According to GGA-PBEsol, δ-NW in P6̄m2 has an electronic density of states near the Fermi level (within about 0.2 eV) of 0.490 states/eV per atom and a mean magnitude of the group velocity on the Fermi surface of 7.300 10⁵ m/s. At the PBE+D3(BJ) level, AgAlTe₂ in Amm2 (1 GPa) shows an electronic density of states near the Fermi level (within about 0.2 eV) of 0.241 states/eV per atom and a mean magnitude of the group velocity on the Fermi surface of 8.990 10⁵ m/s.